DFT results

According to BEEF-vdW on rescaled rev-vdW-DF2 geometries, a single F-for-Mo substitution 1.5 Å under the terminating Si plane of Mo3Si(110) (F does not stay on-site when relaxed) (remark: the same calculation in rev-vdW-DF2 missed its lab check on pure metals; metastable, as the impurity lies lower away from the site) has an E_sub (F from HF(g) − ½H2(g), Mo to Mo(s)) of 2.10 eV and an energy of segregation from the corresponding site 4.1 Å deep to this site (negative if favorable) of -1.36 eV.